Calculated properties

At the r²SCAN level, Tl4Sr8AuNb11O40 [P4/m] shows an E_f of -2.76 eV/atom.
According to r²SCAN, orthorhombic YGe2 [Cmcm] has an E_f of -0.66 eV/atom.
At the r²SCAN level, trigonal Sc2MgC [P3m1] shows an E_f of -0.39 eV/atom.
According to GGA-PBEsol, Ti2Fe4AlSiH [Pmmm] has an E_f of -0.55 eV/atom.
At the r²SCAN level, orthorhombic zirconium monosilicide [Immm] shows an E_f of -0.93 eV/atom. In experiments on ZrSi (phase not stated), the formation enthalpy is -155 kJ/mol (298 K).
According to r²SCAN, rhombohedral TiTa2N4 [R-3m] has an E_f of -1.22 eV/atom.
At the r²SCAN level, CaLa4O6 [C2/m] shows an E_f of -3.19 eV/atom.
At the r²SCAN level, Na2Si25C24H15I [P1] shows an E_f of -0.26 eV/atom.